{"formula": "4H-SiC", "case": "substitutional Rh on the Si site, 4H polytype, charge -2, spin 3/2, on the hexagonal site of Si, about C3v symmetry, nucleus: C with 3 Si at 1.82 Å and 1 Rh at 2.07 Å, 2.07 Å from the atom with the most spin, mean of 3 alike", "xc": "DD-PBE0 on HSE06 geometries", "isotropic ¹³C hyperfine coupling a [MHz]": 2.84, "axial ¹³C hyperfine coupling b (A∥ = a + 2b) [MHz]": 4.14, "net spin on the atom (in its Voronoi cell) [electrons]": 0.187}
{"formula": "cubic diamond (C)", "case": "substitutional Be complexed with substitutional Sn, charge +1, spin 1/2, about Cs symmetry, nucleus: C with 4 C at 1.50 to 1.55 Å, 1.5 Å from the atom with the most spin, mean of 2 alike", "xc": "PBEsol on HSE06 geometries", "isotropic ¹³C hyperfine coupling a [MHz]": -4.52, "axial ¹³C hyperfine coupling b (A∥ = a + 2b) [MHz]": 1.22, "net spin on the atom (in its Voronoi cell) [electrons]": 0.006}
{"formula": "zinc-blende BN", "case": "substitutional C on the B site complexed with substitutional C on the B site, charge +1, spin 1/2, about Cs symmetry, nucleus: C with 4 N at 1.42 to 1.52 Å, part of the defect, 2.85 Å from the atom with the most spin", "xc": "r2SCAN on HSE06 geometries", "remark": "in a test radical the isotropic part was over 25% off the all-electron value", "isotropic ¹³C hyperfine coupling a [MHz]": -7.84, "axial ¹³C hyperfine coupling b (A∥ = a + 2b) [MHz]": -1.00}